DFT results

We ran RPBE on r²SCAN geometries on the recoil ejection of MoF from the surface of initially bare Mo(100), then modified (added F: 2.5 per nm²) (kick along the outward normal to the group MoF as a whole with ligands that it shared with its neighbours, which has 9 Mo-Mo and 1 F-Mo bonds to the surface and whose Mo lies 1.67 Å below the highest atom, 0.79 nm² cell at 0 K) (remark: the same calculation in r2SCAN missed its lab check on differences between elements' cohesive energies) and found that its neutral MoF removal energy at frozen geometry is 6.78 eV.
When the recoil ejection of SiH from the surface of fully H-passivated, Si-terminated 4H-SiC(0001), one H per top Si (SiH launched as a whole along the outward normal, its Si having 3 bonds to surface C and lying 1.49 Å below the outermost atom, 0.98 nm² surface cell, T = 0 K) is calculated with HSE06 on r²SCAN geometries (remark: not checked against measurements), the neutral SiH removal energy at frozen geometry is 10.54 eV.
When the recoil ejection of GeHCl2 from the surface of surface obtained by adding 6.3 HCl units per nm² to clean Ge(100) with p(2×2) dimer buckling (whole GeHCl2 group kicked along the outward surface normal, 1 Ge–Ge bond to the surface, group's Ge atom 1.80 Å below the topmost atom, 1.28 nm² cell, 0 K) is calculated with r²SCAN+rVV10 on r²SCAN geometries (remark: the same calculation in r2SCAN missed its lab check on differences between elements' cohesive energies), the neutral GeHCl2 removal energy at frozen geometry is 2.63 eV.
We ran r²SCAN+rVV10 on r²SCAN geometries on the recoil ejection of HfCl from the surface of a-HfO2, initially bare, after adding HCl at 0.8 nm⁻² (HfCl launched as a whole along the outward normal, its Hf having 5 bonds to surface O and lying 2.21 Å below the outermost atom, 1.19 nm² surface cell, T = 0 K) (remark: not checked against measurements; a learned potential made the glass) and found that its neutral HfCl removal energy at frozen geometry is 20.00 eV.
We ran HSE06 on r²SCAN geometries on the recoil ejection of SiHO from the surface of Si0.5Ge0.5(100)-2×1:H (one per dimer atom) + O (0.8 per nm²) (kick along the outward normal to the group SiHO as a whole with ligands that it shared with its neighbours, which has 1 Si-Si, 1 Si-Ge and 1 O-Si bonds to the surface and whose Si lies 1.38 Å below the highest atom, 1.22 nm² cell at 0 K) (remark: not checked against measurements) and found that its neutral SiHO removal energy at frozen geometry is 7.53 eV.
We ran PBEsol on r²SCAN geometries on the recoil ejection of O from the surface of rearranged form of fluorinated β-Ga2O3(010), with terminal F and bridging F (kick along the outward normal to the O atom, which has 3 O-Ga bonds to the surface and lies 1.75 Å below the highest atom, 1.37 nm² cell at 0 K) (remark: not checked against measurements) and found that its energy required to fully detach neutral O without re-optimisation of any atomic positions is 8.09 eV.
When the recoil ejection of SiBr from the surface of clean Si(100)-p(2×2) buckled-dimer surface after addition of 3.4 Br atoms per nm² (COM kick to SiBr along the outward normal, 3 Si-Si bonds to slab, group's Si at depth 2.08 Å from topmost atom, A_cell = 1.18 nm², T = 0 K) is calculated with RPBE on r²SCAN geometries (remark: the same calculation in r2SCAN missed its lab check on differences between elements' cohesive energies), the neutral SiBr removal energy at frozen geometry is 5.23 eV.
We ran r²SCAN+rVV10 on r²SCAN geometries on the recoil ejection of Si from the surface of β-Si3N4(10-10) surface, modified from bare by replacing 2 N with 3 O (0.8 nm⁻²) (kick along the outward normal to Si, 3 Si-N and 1 Si-O bonds to the surface, 2.20 Å below the highest atom, 1.32 nm² cell at 0 K) (remark: not checked against measurements) and found that its energy required to fully detach neutral Si without re-optimisation of any atomic positions is 17.03 eV.
When the recoil ejection of MgF4 from the surface of MgO(100) after 5.7 per nm² O-to-2 F replacements on the bare surface (MgF4 incl. shared ligands, outward surface-normal kick, 1 Mg-O, 8 F-Mg surface bonds, Mg 0.16 Å below the top atom, 1.41 nm² cell, 0 K) is calculated with HSE06 on r²SCAN geometries (remark: not checked against measurements), the neutral MgF4 removal energy at frozen geometry is 17.55 eV.
We ran RPBE on r²SCAN geometries on the recoil ejection of OH from the surface of α-quartz SiO2(0001), initially bare and closed by siloxane bridges, with 3.5 HCl per nm² added (surface-normal impulse toward the vacuum on all of OH, linked to the slab by 1 O–Si bond, its O located 0.72 Å below the uppermost atom, 1.44 nm² cell at 0 K) (remark: not checked against measurements) and found that its neutral OH removal energy at frozen geometry is 5.56 eV.
When the recoil ejection of N from the surface of clean Cu(110) + 8.4 N/nm² (primary knock-on atom N in the topmost position, 4 N–Cu bonds to the slab, directed along the normal toward vacuum, 0.72 nm² cell, 0 K) is calculated with r²SCAN (remark: this method missed its lab check on differences between elements' cohesive energies), the energy required to fully detach neutral N without re-optimisation of any atomic positions is 5.47 eV.
We ran r²SCAN+rVV10 on r²SCAN geometries on the recoil ejection of Zn from the surface of rearranged form of amorphous InGaZnO4 with OH (kick along the outward normal to the Zn atom, which has 4 Zn-O bonds to the surface and lies 1.66 Å below the highest atom, 1.16 nm² cell at 0 K) (remark: not checked against measurements; a learned potential made the glass) and found that its energy required to fully detach neutral Zn without re-optimisation of any atomic positions is 8.55 eV.
We ran HSE06 on r²SCAN geometries on the recoil ejection of In from the surface of bare InP(110) (kick 25° from the outward normal at a random open azimuth to the In atom, which has 3 In-P bonds to the surface and lies 0.64 Å below the highest atom, 1.47 nm² cell at 0 K) (remark: not checked against measurements) and found that its energy required to fully detach neutral In without re-optimisation of any atomic positions is 5.95 eV.
When the recoil ejection of F from the surface of fluorinated monoclinic ZrO2(-111), with 18.0 F per nm² (kick along the outward normal to the F atom, which has 2 F-Zr bonds to the surface and lies 0.86 Å below the highest atom, 1.33 nm² cell at 0 K) is calculated with r²SCAN (remark: not checked against measurements), the energy required to fully detach neutral F without re-optimisation of any atomic positions is 6.88 eV.
We ran RPBE on r²SCAN geometries on the recoil ejection of O from the surface of bare tetragonal SrTiO3(001), SrO-ended (kick along the outward normal to the O atom, which has 1 O-Ti and 4 O-Sr bonds to the surface and is outermost, 1.21 nm² cell at 0 K) (remark: not checked against measurements) and found that its energy required to fully detach neutral O without re-optimisation of any atomic positions is 8.07 eV.
We ran PBEsol on r²SCAN geometries on the recoil ejection of ZnF from the surface of rearranged form of fluorinated wurtzite ZnO(10-10), with F (kick along the outward normal to the group ZnF as a whole with ligands that it shared with its neighbours, which has 3 Zn-F, 1 Zn-O and 1 F-Zn bonds to the surface and whose Zn lies 1.34 Å below the highest atom, 1.34 nm² cell at 0 K) (remark: not checked against measurements) and found that its neutral ZnF removal energy at frozen geometry is 7.58 eV.
When the recoil ejection of F from the surface of clean W(110) + 14.2 F/nm² (primary knock-on atom F in the topmost position, 2 F–W bonds to the slab, directed along the normal toward vacuum, 0.85 nm² cell, 0 K) is calculated with RPBE on r²SCAN geometries (remark: the same calculation in r2SCAN missed its lab check on differences between elements' cohesive energies), the energy required to fully detach neutral F without re-optimisation of any atomic positions is 4.79 eV.
When the recoil ejection of Al from the surface of rearranged form of amorphous Al2O3 with OH (kick along the outward normal to the Al atom, which has 4 Al-O bonds to the surface and lies 3.04 Å below the highest atom, 1.11 nm² cell at 0 K) is calculated with PBEsol on r²SCAN geometries (remark: not checked against measurements; a learned potential made the glass), the energy required to fully detach neutral Al without re-optimisation of any atomic positions is 16.78 eV.
When the recoil ejection of O from the surface of fluorinated bixbyite-type Y2O3(111) with a bridging F density of 3.1 nm⁻² (oxygen at a depth of 0.55 Å from the slab's highest atom, attached through 3 O–Y bonds, recoiling perpendicularly outward, 0 K, 1.94 nm² cell) is calculated with r²SCAN (remark: not checked against measurements), the energy required to fully detach neutral O without re-optimisation of any atomic positions is 9.63 eV.
We ran r²SCAN+rVV10 on r²SCAN geometries on the recoil ejection of Ti from the surface of bare C54-TiSi2(001) (outward kick perpendicular to the surface on the Ti atom (2 Ti-Ti plus 8 Ti-Si surface bonds, 0.07 Å below the top atom), 1.57 nm² supercell at 0 K) (remark: not checked against measurements; the free atom's calculated spin isn't the real one's) and found that its energy required to fully detach neutral Ti without re-optimisation of any atomic positions is 6.82 eV.
When the recoil ejection of B from the surface of isolated h-BN monolayer (primary knock-on atom B in the topmost position, 3 B–N bonds to the slab, directed along the normal toward vacuum, 4.06 nm² cell, 0 K) is calculated with RPBE on r²SCAN geometries (remark: not checked against measurements), the energy required to fully detach neutral B without re-optimisation of any atomic positions is 15.95 eV.
We ran PBEsol on r²SCAN geometries on the recoil ejection of O from the surface of initially bare cubic TaN(100), then modified (N replaced by O: 10.4 per nm²) (primary knock-on atom O in the topmost position, 2 O–Ta bonds to the slab, directed along the normal toward vacuum, 0.77 nm² cell, 0 K) (remark: not checked against measurements) and found that its energy required to fully detach neutral O without re-optimisation of any atomic positions is 9.11 eV.
When the recoil ejection of O from the surface of initially bare Al(110), then modified (added O: 4.4 per nm²) (kick along the outward normal to the O atom, which has 2 O-Al bonds to the surface and is outermost, 0.90 nm² cell at 0 K) is calculated with r²SCAN (remark: this method missed its lab check on differences between elements' cohesive energies), the energy required to fully detach neutral O without re-optimisation of any atomic positions is 8.54 eV.
We ran r²SCAN+rVV10 on r²SCAN geometries on the recoil ejection of O from the surface of fluorinated bixbyite In2O3(111), with 3.4 bridging F per nm² (kick 50° from the outward normal at a random open azimuth to the O atom, which has 3 O-In bonds to the surface and lies 0.63 Å below the highest atom, 1.78 nm² cell at 0 K) (remark: not checked against measurements) and found that its energy required to fully detach neutral O without re-optimisation of any atomic positions is 6.33 eV.